Calculations on Fr₅PuO₆ (space group #12) with r²SCAN+rVV10 shifted to the HSE06 gap yield a refractive index at 589 nm (at 3° from a) of 2.04, a refractive index at 589 nm (along b) of 2.05 and a refractive index at 589 nm (nearly perpendicular to the ab plane) of 2.08.
With r²SCAN shifted to the HSE06 gap, we obtain for ilmenite-type ZnSiO₃ a refractive index at 589 nm (across c) of 1.82 and a refractive index at 589 nm (along c) of 1.85. As measured, ZnSiO3 (amorphous) has a refractive index of 1.65 (at 589 nm).
With r²SCAN+rVV10 shifted to the HSE06 gap, we obtain for C₁₂H₉Br₃N₂Zn (space group #2) a refractive index at 589 nm (at 18° from a) of 1.70, a refractive index at 589 nm (at 32° from b) of 1.98 and a refractive index at 589 nm (at 41° from c) of 2.52.
Calculations on Tl₂MnGeCl₆ (space group #148) with r²SCAN+U+rVV10 shifted to the HSE06 gap yield a refractive index at 589 nm (across c) of 2.20 and a refractive index at 589 nm (along c) of 2.17.
With r²SCAN shifted to the HSE06 gap, we obtain for Cs₂Hg₂F₇ (space group #2) a refractive index at 589 nm (at 19° from c) of 0.65, a refractive index at 589 nm (at 6° from a) of 1.54 and a refractive index at 589 nm (nearly perpendicular to the ac plane) of 1.94.
Calculations on K4AsH (space group C2/c) with r²SCAN+rVV10 shifted to the HSE06 gap yield a refractive index at 589 nm (at 13° from a) of 2.26, a refractive index at 589 nm (along b) of 1.93 and a refractive index at 589 nm (at 51° from c) of 2.36.
Calculations on Cs₃OBr (space group #194) with r²SCAN+rVV10 shifted to the HSE06 gap yield a refractive index at 589 nm (across c) of 1.85 and a refractive index at 589 nm (along c) of 1.87.
Calculations on CaMgTi2O6 (space group C2/c) with r²SCAN shifted to the HSE06 gap yield a refractive index at 589 nm (at 15° from c) of 1.87, a refractive index at 589 nm (along b) of 1.97 and a refractive index at 589 nm (at 31° from a) of 2.00.
With r²SCAN+rVV10 shifted to the HSE06 gap, we obtain for CdGa₂Te₂Se₂ (space group #5) a refractive index at 589 nm (along b) of 3.08, a refractive index at 589 nm (at 65° from a) of 3.15 and a refractive index at 589 nm (at 22° from c) of 3.20.
Calculations on double perovskite Sr₂ErMoO₆ with r²SCAN+U shifted to the HSE06 gap yield a refractive index at 589 nm (nearly perpendicular to the ab plane) of 1.36, a refractive index at 589 nm (along b) of 1.82 and a refractive index at 589 nm (at 4° from a) of 1.90.
Calculations on Ba₃CaO₄ (space group #38) with r²SCAN shifted to the HSE06 gap yield a refractive index at 589 nm (along a) of 1.94, a refractive index at 589 nm (along b) of 1.94 and a refractive index at 589 nm (along c) of 1.93.
Calculations on Ca₂Co₃O₈ (space group #186) with r²SCAN+U shifted to the HSE06 gap yield a refractive index at 589 nm (across c) of 3.17 and a refractive index at 589 nm (along c) of 2.56.
With r²SCAN+rVV10 shifted to the HSE06 gap, we obtain for C₆H₁₀CdN₄O₈S₂ (space group #14) a refractive index at 589 nm (along c) of 1.58, a refractive index at 589 nm (perpendicular to the bc plane) of 1.73 and a refractive index at 589 nm (along b) of 1.75.
Calculations on C₁₄H₈N₂O₈ (space group #2) with r²SCAN+rVV10 shifted to the HSE06 gap yield a refractive index at 589 nm (at 52° from a) of 1.54, a refractive index at 589 nm (at 21° from c) of 1.95 and a refractive index at 589 nm (at 39° from a) of 2.02.
With r²SCAN+U shifted to the HSE06 gap, we obtain for Li₃VCl₆ (space group #5) a refractive index at 589 nm (at 7° from c) of 1.79, a refractive index at 589 nm (nearly perpendicular to the bc plane) of 1.81 and a refractive index at 589 nm (along b) of 1.83.
Calculations on SmDy₂ErN₄ (space group #10) with r²SCAN shifted to the HSE06 gap yield a refractive index at 589 nm (at 31° from c) of 2.87, a refractive index at 589 nm (at 11° from a) of 2.86 and a refractive index at 589 nm (along b) of 2.87.
With r²SCAN+rVV10 shifted to the HSE06 gap, we obtain for Tl₃AsSe₃ (space group #160) a refractive index at 589 nm (across c) of 3.93 and a refractive index at 589 nm (along c) of 3.90. Measurements on it find a refractive index of 3.419 (at 2056 nm, in the basal plane, 300 K) and a refractive index of 3.142 (single crystal, at 5300 nm, along c, 298 K).
With r²SCAN+U shifted to the HSE06 gap, we obtain for Fr₂UF₇ (space group #15) a refractive index at 589 nm (at 10° from c) of 1.62, a refractive index at 589 nm (along b) of 1.65 and a refractive index at 589 nm (at 21° from a) of 1.66.
Calculations on NaGd(SO₄)₂·H₂O (space group #154) with r²SCAN shifted to the HSE06 gap yield a refractive index at 589 nm (across c) of 1.56 and a refractive index at 589 nm (along c) of 1.59.
Calculations on C₂H₁₀GaN (space group #15) with r²SCAN+rVV10 shifted to the HSE06 gap yield a refractive index at 589 nm (along b) of 1.62, a refractive index at 589 nm (at 33° from a) of 1.64 and a refractive index at 589 nm (at 22° from c) of 1.65.
Calculations on ZnB2C8N8 (space group P-3m1) with r²SCAN+rVV10 shifted to the HSE06 gap yield a refractive index at 589 nm (across c) of 1.63 and a refractive index at 589 nm (along c) of 1.65.
Calculations on Rb₃SmTb₂S₆ (space group #12) with r²SCAN+rVV10 shifted to the HSE06 gap yield a refractive index at 589 nm (perpendicular to the ab plane) of 2.18, a refractive index at 589 nm (along a) of 2.30 and a refractive index at 589 nm (along b) of 2.30.
Calculations on CsLi2OsCl8 (space group P-1) with r²SCAN+rVV10 shifted to the HSE06 gap yield a refractive index at 589 nm (at 30° from c) of 1.77, a refractive index at 589 nm (at 42° from a) of 2.16 and a refractive index at 589 nm (at 49° from b) of 2.62.
Calculations on gamma-Y₂Si₂O₇ with r²SCAN shifted to the HSE06 gap yield a refractive index at 589 nm (at 10° from a) of 1.70, a refractive index at 589 nm (nearly perpendicular to the ab plane) of 1.74 and a refractive index at 589 nm (along b) of 1.75. When Y2Si2O7 (phase not stated) is measured, the refractive index is 1.744 (at 589 nm, greatest principal value).
With r²SCAN+rVV10 shifted to the HSE06 gap, we obtain for HgZnI₂ (space group #67) a refractive index at 589 nm (along a) of 2.37, a refractive index at 589 nm (along b) of 2.32 and a refractive index at 589 nm (along c) of 2.31.
With r²SCAN shifted to the HSE06 gap, we obtain for RbAg₂F₇ (space group #15) a refractive index at 589 nm (nearly perpendicular to the ab plane) of 1.59, a refractive index at 589 nm (along b) of 1.88 and a refractive index at 589 nm (at 5° from a) of 1.93.
With r²SCAN shifted to the HSE06 gap, we obtain for Sr₄(BO₃)₂(O₂) (space group #2) a refractive index at 589 nm (at 8° from a) of 1.63, a refractive index at 589 nm (at 20° from c) of 1.68 and a refractive index at 589 nm (at 52° from b) of 1.72.
With r²SCAN+rVV10 shifted to the HSE06 gap, we obtain for Na2Y3AgSe6 (space group C2/m) a refractive index at 589 nm (perpendicular to the ab plane) of 2.54, a refractive index at 589 nm (along b) of 2.67 and a refractive index at 589 nm (along a) of 2.67.
Calculations on MgAl₂Se₄ (space group #121) with r²SCAN+rVV10 shifted to the HSE06 gap yield a refractive index at 589 nm (across c) of 2.38 and a refractive index at 589 nm (along c) of 2.36.
With r²SCAN+rVV10 shifted to the HSE06 gap, we obtain for K₄P₂₁I (space group #63) a refractive index at 589 nm (along a) of 2.89, a refractive index at 589 nm (along b) of 2.61 and a refractive index at 589 nm (along c) of 2.69.
With r²SCAN shifted to the HSE06 gap, we obtain for Cu₂O₃ (space group #167) a refractive index at 589 nm (across c) of 5.57 and a refractive index at 589 nm (along c) of 5.10.
With r²SCAN shifted to the HSE06 gap, we obtain for SrHCl₃ (space group #14) a refractive index at 589 nm (nearly perpendicular to the bc plane) of 1.65, a refractive index at 589 nm (along b) of 1.68 and a refractive index at 589 nm (at 4° from c) of 1.79.